Simulation summary

crystal	case	theory	remark	thermodynamic threshold (T = 0 K) [eV]
dissociative (e,2e) ionization of gas-phase Co(CO)$_3$(NO) to NO⁺ and neutral Co(CO)$_3$	-	PBE0-D3(BJ)//ωB97X-D3(BJ)	not checked against measurements	11.40
gas-phase dissociative ionization e⁻ + MgCl(OMe) → MgCl⁺ + OCH3 + 2 e⁻	-	ωB97M-V//ωB97X-D3(BJ)	not checked against measurements	11.66
electron-induced heterolytic cleavage CH$_2$FCHF$_2$ → CH$_2$FCHF⁺ + F⁻ in the gas phase	parent molecule: 1,1,2-trifluoroethane	r2SCAN-D4//ωB97X-D3(BJ)	not checked against measurements	10.15
gas-phase dissociative electron attachment e⁻ + SnCl2(NMe2) → SnCl2⁻ + NMe2	-	B2GP-PLYP-D3(BJ)//ωB97X-D3(BJ)	not checked against measurements	-0.50